[PET-OMat-S (machine-learned potential)] V2Mn2FeAl [Cmcm]: ΔEf = -0.16 eV atom⁻¹
[OFR2] Y4AuAsSe2 [P2/m] (remark: doubtful: it includes the strain energy of another functional's geometry): ΔEf = -1.60 eV atom⁻¹
[PET-OMat-S (machine-learned potential)] Cs2Mg2Zn6As3P3 [C2], ordered C2 structure with 73% unlike-atom pairs: ΔEf = -0.41 eV atom⁻¹
[HSE06] Zr2Co3Ni [R-3m]: ΔEf = 0.10 eV atom⁻¹
[r2SCAN] ZrCoAs [P4/nmm]: ΔEf = -0.20 eV atom⁻¹
[r2SCAN+D3(BJ)] SnSe2 [R-3m]: ΔEf = -0.44 eV atom⁻¹ [experiment: SnSe2 (P-3m1): formation enthalpy = -124.7 kJ/mol (298 K)]
[LDA] TaMn2Ga [P4/mmm]: ΔEf = -0.19 eV atom⁻¹
[PBEsol] BaTlO6I [P312]: ΔEf = -1.25 eV atom⁻¹
[PBEsol] Cd2ZnTe3 [Immm]: ΔEf = -0.21 eV atom⁻¹
[HSE06] Ti3Zr3VBi2 [P-62m]: ΔEf = -0.30 eV atom⁻¹
[r2SCAN] IrRu6 [R-3m]: ΔEf = 0.08 eV atom⁻¹
[HSE06] K2FeF5 [P4/mmm]: ΔEf = -2.83 eV atom⁻¹
[SCAN] TaRh [Pnma] (remark: doubtful: it includes the strain energy of another functional's geometry): ΔEf = -0.49 eV atom⁻¹
[rSCAN] K2HgSnS4 [C2] (remark: doubtful: it includes the strain energy of another functional's geometry): ΔEf = -0.87 eV atom⁻¹
[LDA] AlPO4 (aluminum phosphate) [P6422]: ΔEf = -2.84 eV atom⁻¹ [experiment: AlPO4 (hexagonal, P3121): formation enthalpy = -1734 kJ/mol, or -2.995 eV/atom (298.15 K)]
[LAK] CuAlTe2 (copper aluminum ditelluride) [R3m]: ΔEf = -0.34 eV atom⁻¹